## bare W(110) versus amorphous SiO2 with 4.1 OH per nm², initial uptake of bis(diethylamino)silane with no inhibitor, precursor at 10 Pa
transition-state theory on r²SCAN+rVV10 (no better than guessing on published processes) results
remark: this method missed its lab check on sticking probabilities; first steps on ideal surfaces, not a film's selectivity; one patch of a glass that a learned potential made; the reference surface relaxed to a lower form; the slab has a lower form; this approach missed its lab check on selectivity; uptake on W(110) may be too high
log10 of the uptake rate ratio of W(110) to SiO$_2$ at 150 °C: 0.3
log10 of the uptake rate ratio of W(110) to SiO$_2$ at 250 °C: 1.5
log10 of the uptake rate ratio of W(110) to SiO$_2$ at 350 °C: 2.6